Simulation summary

[RPBE//r2SCAN+rVV10] Cl-terminated Si0.5Ge0.5(001)-(2×1), pseudomorphically strained to Si (−2.0%), reaction GeH4(g) + Cl* → H* + GeH3Cl(g) (exchange with a surface group; the two bonds swap partners) at a surface Si atom, 2.36 nm² surface cell (remark: not checked against measurements; one random arrangement of the alloy): activation barrier from the adsorbed state = 1.97 eV, relative energy of the transition state (zero = separated reactants) = 2.09 eV, energy barrier of the reverse surface reaction, from adsorbed products = 1.07 eV, energetic span of the reaction path, desorption included (largest rise from any state to a later one) = 2.09 eV
[a collision-limit estimate on ωB97M(2)//PBE0-D3(BJ)] the gas-phase reaction RhH(PF3)4 → Rh(PF3)4 + H (remark: not checked against measurements): common logarithm of an upper bound on the high-pressure-limit rate constant in s⁻¹ at 200 °C = -17.9, common logarithm of an upper bound on the high-pressure-limit rate constant in s⁻¹ at 300 °C = -11.6, common logarithm of an upper bound on the high-pressure-limit rate constant in s⁻¹ at 400 °C = -7.2
[RPBE//rev-vdW-DF2] the reaction BH2N(C(CH3)(NCH3))(CH3)* → Me-amd* + BH2* on Cu(111), Me-amd: N,N'-dimethylacetamidinate (remark: the reactant is unbound in this method, so this means little): intrinsic activation energy of the surface step, from the adsorbed reactant = 1.11 eV
[r2SCAN ΔSCF on HSE06 geometries] Si3N4/Al0.25Ga0.75N (polar faces), Al atom (bonded to 3 N at 1.92 to 1.93 Å; 0.0 Å from the defect's centre; 0.7 Å into the Al0.25Ga0.75N from the interface at the metal face (0001) of Al0.25Ga0.75N) at an Al dangling bond (backed by three N) (charge 0; spin moment 1 μB; 0.7 Å into the Al0.25Ga0.75N from the interface at the metal face (0001) of Al0.25Ga0.75N) in a stack (remark: atoms' shifts narrowly missed their lab check; one small model of the interface; the mean of any spin-split line; the frozen core made Al's shifts 12% off in test molecules): Al 2p core-level shift relative to the mean binding energy inside defect-free Al0.25Ga0.75N = -0.19 eV
[PBEsol (partly with r2SCAN force constants) + T-matrix and Boltzmann transport] 4H-SiC, La_C, 4H, C(h) site, q = -1, La off-center, no phonon–carrier scattering, defect density 1e20 cm⁻³, orientational average (remark: the same calculation in r2SCAN missed its lab check on dopants that give free carriers; the defect's scattering is probably a little low; from a small supercell, whose images affect the defect strongly): lattice thermal conductivity κL at 300 K for a boundary mean free path of 20 nm = 20.3 W/(m K), lattice thermal conductivity κL at 300 K for a boundary mean free path of 100 nm = 36.8 W/(m K), lattice thermal conductivity κL at 300 K for a boundary mean free path of 1000 nm = 53.7 W/(m K)
[ωB97M-V//ωB97X-D3(BJ)] gaseous MoOCl(OMe)⁺, cation of: chloro(methoxo)oxomolybdenum: multiplicity of the electronic ground state = 2
[HSE] ordered InAs0.25P0.75 [P-43m], Si_P, ordered alloy (remark: not converged with the cell's size; not checked against measurements): (0/1-) acceptor level above the valence band = 0.07 eV, (0/1-) acceptor level below the conduction band = 1.07 eV
[ωB97X-D3(BJ)] gaseous tBuBr, name: tert-butyl bromide: ZPE = 3.342 eV
[HSE] Si, N_Si–Au_Si complex, charge -1, spin 1/2, about Cs symmetry, nucleus: Si with 3 Si at 2.31 to 2.35 Å and 1 Au at 2.38 Å, 2.38 Å from the atom with the most spin, mean of 2 alike (remark: the isotropic part lacks core polarization): ²⁹Si a_iso = -117 MHz, axial spin-dipolar term b of the ²⁹Si A-tensor (A∥ = a_iso + 2b) = -21.7 MHz
[LAK on r2SCAN geometries] amorphous indium gallium zinc oxide with an atomic ratio of In:Ga:Zn = 2:1:3, O atom (bonded to 1 In and 3 Zn; 2.83 Å from the defect) at an O vacancy (charge 0; the missing O was bonded to 2 In and 1 Zn; nearest metals Zn at 1.7 Å, In at 1.9 Å, In at 2.1 Å, In at 3.3 Å and Zn at 3.5 Å) (remark: such values missed their lab check; a learned potential made the glass; it may ionize in a larger cell): oxygen-17 quadrupolar coupling C_Q = 1.92 MHz
[scalar-relativistic r2SCAN] isolated Ne⁰–P⁰ atom pair, lowest state identified, spin-unrestricted SCF: N↑ − N↓ at 1.4 Å separation = 1, N↑ − N↓ at 1.5 Å separation = 1, N↑ − N↓ at 1.6 Å separation = 1, N↑ − N↓ at 1.8 Å separation = 3, N↑ − N↓ at 2 Å separation = 3, N↑ − N↓ at 2.2 Å separation = 3
[ωB97X-D3(BJ)] product complex of the gas-phase ligand exchange Ir(C2H4)2Cp + Al(CH3)3 → Ir(C2H4)2(CH3) + Al(CH3)2Cp, S = 0: interatomic distance R(Ir-C) for the bond cleaved during the reaction = 2.22 Å, Mayer bond order of the Ir–C bond broken in the reaction = 0.87, interatomic distance R(Al-C) for the bond cleaved during the reaction = 2.80 Å, Mayer bond order of the Al–C bond broken in the reaction = 0.13, Ir–C distance (bond formed in the reaction) = 2.08 Å, Mayer bond order of the Ir–C bond formed in the reaction = 0.95
[rev-vdW-DF2] F substituting for one Rh atom at a depth of 4.3 Å in Al/Rh-terminated RhAl(110) (remark: this method missed its lab check on pure metals): E_sub (F from HF(g) − ½H2(g), Rh to Rh(s)) = 3.03 eV
[HSE06 on r2SCAN+rVV10 geometries] scandium-doped tetragonal ZrO2 (space group P42/nmc) with Sc on 6.25% of its cation sites and compensating vacancies on 1.56% of its O sites, epitaxial constraint: polar phase (001), biaxial strain 0%, orientation of lowest energy for this phase, 1 SQS, Zr30Sc2O63 (remark: the same calculation in r2SCAN+rVV10 missed its lab check): energy relative to the polar orthorhombic Pca2_1 film = 24.7 meV per formula unit
[PBE0-D3(BJ)//ωB97X-D3(BJ)] gas-phase dissociative electron attachment e⁻ + Ru(EtCp)(CO) → Ru(EtCp)⁻ + CO (remark: not checked against measurements; a ground state's spin is unsure): thermodynamic threshold energy at 0 K = 2.05 eV
[GGA-PBEsol] nitrogen-doped ZrO2, monoclinic P21/c polymorph, 6.25% anion-site substitution, 3.12% of O sites vacant as compensation, fully relaxed Zr32O58N4 supercell (remark: not checked against measurements): shortest pseudocubic lattice parameter = 5.151 Å, intermediate edge length of the pseudocubic cell = 5.202 Å, longest pseudocubic axis = 5.310 Å
[r2SCAN ΔSCF] low-density a-InGaZnO4 model with ρ = 5.53 g·cm⁻³, In atom (with a share of the trapped electrons; neighbours O at 2.19, 2.20 and 2.22 Å; nearest metal In at 2.98 Å; 2.71 Å from the defect) at interstitial H (charge -1; as a hydroxyl; nearest metals Zn at 2.5 Å, Ga at 2.6 Å, In at 2.7 Å, Zn at 2.8 Å and Ga at 3.0 Å) (remark: not checked against measurements; a learned potential made the glass; the structure isn't a minimum in HSE06; metals trap two of the electrons, and in HSE06 such forms are almost never as stable as charge +1; includes a lasting rearrangement of the glass; without the cell's charged background, about 0.2 eV higher per unit of positive charge): In 3d core-level shift (CLS) from the mean In binding energy in the pristine film = 0.36 eV
[HSE06 (partly with r2SCAN force constants) + T-matrix and Boltzmann transport] diamond-cubic Ge [Fd-3m], Ta on Ge's site, charge -1, 2 unpaired electrons, no free-carrier scattering, 1e20 defects/cm³ (remark: the same calculation in r2SCAN missed its lab check on dopants that give free carriers; leaves out scattering by the defect's spin or reorientation; from a small supercell, whose images affect the defect strongly): mean phonon-defect scattering rate at 0.5 THz (force-constant perturbation only) = 0.072 ns⁻¹, mean phonon-defect scattering rate at 1 THz (force-constant perturbation only) = 1.4 ns⁻¹, mean phonon-defect scattering rate at 1.5 THz (force-constant perturbation only) = 12 ns⁻¹, mean phonon-defect scattering rate at 2 THz (force-constant perturbation only) = 130 ns⁻¹, mean phonon-defect scattering rate at 3 THz (force-constant perturbation only) = 65 ns⁻¹, mean phonon-defect scattering rate at 4 THz (force-constant perturbation only) = 15 ns⁻¹
[r2SCAN+rVV10] glassy ZrO2, one H2O molecule, static structure, most stable location in one simulation box, center-to-nearest-atom distance in undisturbed glass: 1.95 Å, shortest contact: H···O 1.36 Å (remark: a learned potential made the glass; bonds of the glass change; for the intact gas, which may also react with the glass): guest harm. vib. freq. (7th highest, glass fixed) = 490 cm-1, guest harm. vib. freq. (8th highest, glass fixed) = 370 cm-1, guest harm. vib. freq. (9th highest, glass fixed) = 260 cm-1
[r2SCAN+rVV10] zinc blende GaN, fully relaxed cell: mean Bader charge on Ga atoms = 1.66 e, mean Bader charge on N atoms = -1.66 e
[LAK on r2SCAN geometries] non-crystalline Ga2O3, Ga atom (bonded to 4 O; to 5 O without the defect; 2.24 Å from the defect) at an O vacancy (charge 0; the missing O was bonded to 4 Ga; nearest metals Ga at 1.4 Å, Ga at 2.0 Å, Ga at 2.1 Å, Ga at 2.2 Å and Ga at 3.4 Å) (remark: such values missed their lab check; a learned potential made the glass): ⁷¹Ga quadrupolar coupling constant C_Q = -17.5 MHz
[RPBE//rev-vdW-DF2] SiH2I2_ads → SiH2I_ads + I_ads on silicon-terminated tetragonal WSi2(112): Ea,app (from the gas-phase reactant) = 0.51 eV
[PW6B95-D3(BJ)//ωB97X-D3(BJ)] metathesis reaction GeCl4 + Al(C2H5)3 → GeCl3CH2CH3 + Al(C2H5)2Cl in the gas phase (remark: not checked against measurements): activation enthalpy at 298 K relative to the separated reactants on the singlet surface = 33.3 kJ/mol
[LAK] HfCuGe2 [P4/nmm], r2SCAN structure: ⟨vF⟩ = 6.82 ×10⁵ m/s